First-principles data

a-InGaZnO<sub>4</sub> at a low density of 5.24 g/cm³, Ga atom (bonded to 4 O; 3.71 Å from the defect) at an O vacancy holding one H (charge +1; as H on metal; the missing O was bonded to 2 Ga and 2 Zn; nearest metals Ga at 1.8 Å, Ga at 1.9 Å, Zn at 2.6 Å, Zn at 3.3 Å and Zn at 3.6 Å) by DFT (r2SCAN) (remark: such values missed their lab check; a learned potential made the glass) -> ⁷¹Ga quadrupole coupling constant (C_Q) -11.8 MHz, quadrupole asymmetry parameter η 0.23